Calculated properties

Compound & Space group & System & Functional & Remark & Result \\
\hline
PbSrSn2O6 & P4mm & - & DFT (PBE) & doubtful & c lattice constant 8.296 Å \\
CSi$_{11}$ & P3m1, #156 & - & GFN1-xTB (tight binding) & - & mean atomic volume 20.1 Å³/atom \\
ordered Sc$_{0.8}$In$_{0.2}$N & C2/m, #12 & -1% biaxial strain in the (001) plane & r2SCAN meta-GGA & - & maximum first-shell bond length around indium 2.338 Å; strain component in the direction normal to (001) 0.609 % \\
Pt2AgCu5 & Cmmm & - & SevenNet-l3i5 (machine-learned potential) & - & bulk elastic modulus 163 GPa \\